orthorhombic GdAlO3: calculated and measured properties

Shear modulus. Measurements give 120 GPa (perovskite, isotropic aggregate value). Calculations give 114 GPa with AM05, 109 GPa with BEEF-vdW, 131 GPa with HSE06+D3, 121 GPa with DFT (LDA), 116 GPa with revPBE+D3, 108 GPa with rVV10, 122 GPa with hybrid DFT (HSE06), 108 GPa with DFT-PBE, 132 GPa with r2SCAN0, 123 GPa with PBE0, 115 GPa with DFT-PBEsol, 102 GPa with vdW-DF2, 123 GPa with DFT (r2SCAN) and 114 GPa with PBE+D3.

Transverse speed of sound. In the lab it is 4.02 km/s (perovskite, isotropic aggregate value). Calculations give 4.06 km/s with DFT (r2SCAN).

Density. Measurements give 7.44 g/cm³ (perovskite, from unit-cell volume) and 7.4 g/cm³ (perovskite, theoretical full density). Calculations give 7.481 g/cm³ with DFT-PBEsol, 7.45 g/cm³ with hybrid DFT (HSE06), 7.24 g/cm³ with DFT-PBE, 7.44 g/cm³ with DFT (r2SCAN) and 7.5 g/cm³ with r2SCAN+rVV10.

Longitudinal speed of sound. Measurements give 6.75 km/s (perovskite structure, polycrystal). Calculations give 7.02 km/s with DFT (r2SCAN).

Curie-Weiss temperature. Measurements give -4.6 K (orthorhombic perovskite) and -4.81 K. Calculations give -8.1 K with DFT (r2SCAN).